First-principles data

We ran r2SCAN on Sn2P2S6 [R-3] and found that its electronic permittivity by r2SCAN is 7.78.
We ran r2SCAN+U on lepidocrocite (FeO2H) [Cmcm] and found that its net moment is 0.00 μB/atom.
We ran r2SCAN on MgZr3N4 [Pm-3m] and found that its calculated band gap is 0.00 eV.
We ran r2SCAN on Co2MnGe [Cmcm] and found that its volume is 11.6 Å³/atom.
When Fe11O12(010) surface [P-1] (on: anion) is calculated with r2SCAN+U, the adsorption energy of H on an anion is -0.18 eV.
When Pr3Cu2Al3(010) surface [Cmcm] is calculated with RPBE, the adsorption energy of H by RPBE is -0.36 eV.
We ran r2SCAN on a neutral zinc vacancy defect in Ca2HgZnTe4 [I-42m] (at the Zn-rich extreme) and found that its defect formation energy is 2.45 eV.
When gittinsite (CaZrSi2O7) is calculated with PBEsol, the shear modulus is 62 GPa and the Young's modulus is 161 GPa.
When CrB-type SrGe [Cmcm] is calculated with r2SCAN, the mean energy of a set of vacancies is 1.20 eV.
When La2InO2(001) surface [I4/mmm] is calculated with r2SCAN, the adsorption energy of whole CH4 in r2SCAN is -0.24 eV.
We ran r2SCAN on an interstitial cobalt atom in Pt3Ge2 [Pnma] and found that its binding energy of one added Co atom is -0.84 eV, its volume that one added Co atom takes up is 13.9 Å³ and its change of the cell's net moment with one Co atom added is 1.61 μB.
We ran HSE06 on MgGa3As3Te [R3m] and found that its calculated least direct gap is 1.13 eV.
When Be2GeSiN4 [I-4] is calculated with r2SCAN+rVV10, the volume is 8.7 Å³/atom.
When In on Ti's site in Zn2Ti3O8 [P63mc] is calculated with the study of a defect (r2SCAN, against HSE06's band edges, with one trapped carrier's self-interaction removed), the defect's formation energy in mid-gap, under the growth that favours it is 1.09 eV.
We ran r2SCAN on Be15AlSi16As32 [I-4] and found that its volume is 19.1 Å³/atom.
We ran r2SCAN on an interstitial chlorine atom in Zr3RuO [Cmcm] (remark: with one O atom pushed out of its site) and found that its volume that one added Cl atom takes up is 25.4 Å³.
When La3Sn4 [Cmcm] is calculated with r2SCAN, the net moment is 0.00 μB/atom.
When CdSb2O6 [P-31m] is calculated with HSE06, the calculated least direct gap is 3.97 eV, the density is 6.47 g/cm³ and the energy above competing phases is -66 meV/atom.
We ran r2SCAN on the (21-30) surface of Ti2Ni3Be [P63/mmc] and found that its work function is 4.11 eV.
We ran HSE06 on CaHfN2 [R-3m] and found that its complexity factor of the electrons in HSE06 is 4.4, its electron mass in HSE06, in the lightest direction is 0.30 mₑ, its electron mass in HSE06, in the heaviest direction is 0.32 mₑ, its assured complexity factor of the electrons in HSE06 is 4.4, its assured density-of-states mass of the electrons in HSE06 is 0.83 mₑ and its least vertical distance from the electrons' band to the next, near its edge, in HSE06, up to 5 eV is 4.96 eV.
When Ti3IrN [Imma] is calculated with PBEsol, the shear modulus is 88 GPa and the Young's modulus is 232 GPa.
We ran r2SCAN on KGaGe [P63/mmc] and found that its density is 3.60 g/cm³, its energy above competing phases is -43 meV/atom and its cohesive energy is 2.81 eV/atom.
We ran HSE06 on Zn4Se3S [I-42m] and found that its calculated band gap is 2.53 eV.
We ran r2SCAN on LaAu2Ga2 [P4/nmm] and found that its shear modulus is 34 GPa and its Young's modulus is 92 GPa.